Calculated properties

1. CH2⁺ + CF3 + 2e⁻ fragmentation channel of gas-phase CF3CH2 under electron impact, parent molecule: 2,2,2-trifluoroethyl radical: r2SCAN-D4//ωB97X-D3(BJ) (remark: not checked against measurements) thermochemical threshold at 0 K 14.96 eV
2. 4H-CSi [P6_3mc, hexagonal], B_C-B_C pair, 4H polytype, charge -1, spin 1/2, on the quasi-cubic site of C and the quasi-cubic site of C, about Cs symmetry, nucleus: Si with 3 C at 1.89 to 1.90 Å and 1 B at 1.92 Å, 1.92 Å from the atom with the most spin, mean of 2 alike: DD-PBE0 on HSE06 geometries (remark: the isotropic part lacks core polarization) ²⁹Si isotropic hf coupling (A_xx + A_yy + A_zz)/3 12.1 MHz, ²⁹Si dipolar hyperfine coupling T (A∥ = a_iso + 2T) 0.36 MHz
3. a-SiO2 with an OH site density of 4.1 sites/nm², (benzene)(1,3-cyclohexadiene)ruthenium adsorbed on a full inhibitor layer of bis(dimethylamino)dimethylsilane (bound by SiMe2(NMe2)2 + H* → SiC4H12N* + C2H7N; 2.1 per nm²), 1.45 nm² cell, gas at 10 Pa: transition-state theory on HSE06-D3(BJ)//r2SCAN+rVV10 (remark: not checked against measurements; one patch of a glass that a learned potential made; the slab has a lower form; with estimated vibrations) log10 of the equilibrium fractional coverage by the intact molecule at 250 °C, ignoring reactions -7.2
4. Si-I, Ir_Si defect, neutral, 1 unpaired electron, 1e20 defects/cm³: HSE06 (partly with r2SCAN force constants) + T-matrix and Boltzmann transport (remark: the same calculation in r2SCAN missed its lab check; leaves out scattering by the defect's spin or reorientation; rough, as its electronic state depends on the k-points) mean inverse phonon lifetime at 1 THz from defect-induced force-constant changes alone 2.4 ns⁻¹, mean inverse phonon lifetime at 1.5 THz from defect-induced force-constant changes alone 25 ns⁻¹, mean inverse phonon lifetime at 2 THz from defect-induced force-constant changes alone 360 ns⁻¹, mean inverse phonon lifetime at 3 THz from defect-induced force-constant changes alone 100 ns⁻¹, mean inverse phonon lifetime at 4 THz from defect-induced force-constant changes alone 87 ns⁻¹, mean inverse phonon lifetime at 6 THz from defect-induced force-constant changes alone 86 ns⁻¹
5. m-O2Zr, N_i defect: DD-RSH-CAM (remark: a lower state may be missing; a further charge may be stable; this method missed its lab check) maximum stable charge state 3 e
6. amorphous In-Ga-Zn oxide (In:Ga:Zn = 1:3:6), O atom (bonded to 1 Ga and 2 Zn; 1.92 Å from the defect) at interstitial H (charge -1; as a hydroxyl; nearest metals Zn at 2.4 Å, Zn at 2.5 Å, Ga at 2.8 Å, Ga at 2.9 Å and Zn at 2.9 Å): HSE06 on r2SCAN geometries (remark: such values missed their lab check; a learned potential made the glass; it may ionize in a larger cell; metals trap two of the electrons, and in HSE06 such forms are almost never as stable as charge +1) electric quadrupole coupling constant C_Q of the O-17 nucleus 3.94 MHz
7. Ag [Fm-3m], Si on Ag's site at the intrinsic stacking fault on (111): r2SCAN (VASP) (remark: this method missed its lab check) change in fault energy per 1% of sites, estimated for a dilute random solid solution -2.0 mJ/m²
8. amorphous InGaZnO4 of low density (5.53 g/cm³), Ga atom (bonded to 4 O; 3.91 Å from the defect) at an O vacancy holding one H (charge +1; as H on metal; the missing O was bonded to 2 In, 1 Ga and 1 Zn; nearest metals Ga at 1.8 Å, In at 2.2 Å, In at 2.6 Å, Zn at 3.6 Å and Zn at 3.7 Å): r2SCAN meta-GGA (remark: such values missed their lab check; a learned potential made the glass; includes a lasting rearrangement of the glass) ⁷¹Ga C_Q 23.4 MHz, EFG asymmetry parameter η 0.76